compound  symmetry  case  theory  remark  result
cubic zinc thioaluminate  No. 227  -0.8% [110] uniaxial strain  DFT-PBE  -  CBM effective mass 0.36 m0
tetragonal PbSn₄S₅  No. 139  -  PET-OMAD-S (machine-learned potential)  -  E_f -0.48 eV atom⁻¹
2H-chromium diselenide  -  +2% biaxial (0001) strain at constant perpendicular cell length  rev-vdW-DF2  -  mean nearest-neighbour (NN) spacing 2.442 angstrom; minimum first-shell distance around Cr 2.442 angstrom; longest Cr–neighbour distance in the first coordination sphere 2.442 angstrom
monoclinic Ga₆PAs₂Sb₃  No. 6  +0.5% [010] uniaxial strain  DFT-PBEsol  -  longest P–neighbour distance in the first coordination sphere 2.471 angstrom
L21 MnFe₂Al  -  -  DFT (LDA)  not the ground state  Fermi velocity averaged over the Fermi surface 1.061 10⁵ m/s; maximum spin magnetic moment on a single atom 2.018 μ_B
monoclinic K₂O₆BrCl  No. 8  -  DFT-PBEsol  -  volume per atom 16.4 Å³/atom
TiGeO4  F-43m  on the lattice of SiGeO4  hybrid DFT (HSE06)  -  calculated smallest direct gap 6.986 eV
cubic strontium sulphide  No. 225  with the lattice vectors of SrSe  r2SCAN+D3(BJ)  -  Poisson's ratio (Voigt–Reuss–Hill average) 0.164; polycrystalline P-wave velocity 4.640 km/s; vt (polycrystal) 2.943 km/s; θD from the mean sound velocity 308.7 K
trigonal InGaAl₂N₄  No. 156  -  DFT (r2SCAN)  -  CBM effective mass 0.23 m0
rhombohedral copper scandium oxide  -  -  DFT-PBEsol  without LO-TO splitting  highest-frequency Γ mode without LO–TO splitting 693 cm^-1
rock-salt hafnium monoboride  No. 225  -  PET-OMat-S (machine-learned potential)  -  GH 89.56 GPa; modulus of elasticity (Hill average) 221.8 GPa; c11 353.6 GPa; c12 34.92 GPa; c44 59.67 GPa; Poisson's ratio (Voigt–Reuss–Hill average) 0.238
trigonal TaW₂MoS₈  No. 156  -  GFN1-xTB (tight binding)  -  average DOS within approximately ±0.4 eV of the Fermi level 0.237 states/eV per atom; GH 27.27 GPa; modulus of elasticity (Hill average) 71.02 GPa; c11 176.2 GPa; c12 42.89 GPa; c13 13.54 GPa
rhombohedral ZrSiC₂  No. 160  +3% biaxial strain parallel to (0001)  DFT-PBE  -  volume per atom 14.1 Å³/atom
SbGaSe₂Te  -  two-dimensional structure, strained -0.5% along both in-plane axes  DFT-PBEsol  doubtful  E_vac − E_CBM 4.34 eV
rhombohedral Si₅C₃Ge₂  No. 160  -  PET-OMAD-S (machine-learned potential)  without LO-TO splitting  highest-frequency Γ mode without LO–TO splitting 761 cm^-1
rhombohedral LiAgTa₂O₆  No. 146  -1% biaxial strain parallel to (0001)  MACE-MPA-0 (machine-learned potential)  -  strain energy Es 1.719 meV/atom; average in-plane stress (tensile positive) -2.366 GPa